HSE06 on r2SCAN geometries gives an extra Cu atom in amorphous Sc2O3 (charge 0, mean over cells) (remark: not checked against measurements; a learned potential made the glass; charge or spin leaves the guest in some cells) an effective migration barrier over 10 Å, measured from the lowest site of 1.30 eV. DD-PBE0 on r2SCAN geometries predicts that Al interstitial in a-HfO2 (charge state +3, averaged over cells) (remark: not checked against measurements; a learned potential made the glass; may be too low, as a lower state was found; a lower path may be missing) has an effective migration barrier over 10 Å, measured from the lowest site of 3.80 eV. DD-PBE0 on r2SCAN geometries predicts that Sr interstitial in a-Al2O3 (charge state +2, averaged over cells) (remark: not checked against measurements; a learned potential made the glass; a lower path may be missing) has an effective migration barrier over 10 Å, measured from the lowest site of 4.10 eV. HSE06 on r2SCAN geometries predicts that interstitial Al in a-SiCN:H with 21 at.% H (charge state 0, averaged over cells) (remark: not checked against measurements; the glass is a bond-switching model; the guest binds to a flaw of the glass in some cells; charge or spin leaves the guest in some cells; a lower path may be missing) has an effective migration barrier over 10 Å, measured from the lowest site of 5.60 eV. r2SCAN+rVV10 on r2SCAN geometries predicts that an extra Al atom in amorphous Y2Si2O7 (charge +3, mean over cells) (remark: not checked against measurements; a learned potential made the glass; a lower path may be missing) has an effective migration barrier over 10 Å, measured from the lowest site of 4.55 eV. DFT-r2SCAN predicts that interstitial Rb in organosilicate glass (SiCOH) with a CH3/Si ratio of 2/3 (charge state +1, averaged over cells) (remark: not checked against measurements; the glass is a bond-switching model) has an effective migration barrier over 10 Å, measured from the lowest site of 0.85 eV. HSE06 on r2SCAN geometries gives interstitial Cu in a-SiOₓ with stoichiometry parameter x = 1.5 (charge state 0, averaged over cells) (remark: not checked against measurements; the glass is a bond-switching model) an effective migration barrier over 10 Å, measured from the lowest site of 1.15 eV. PBEsol on r2SCAN geometries gives an extra Cu atom in amorphous Ta2O5 (charge +2, mean over cells) (remark: not checked against measurements; a learned potential made the glass) an effective migration barrier over 10 Å, measured from the lowest site of 1.45 eV.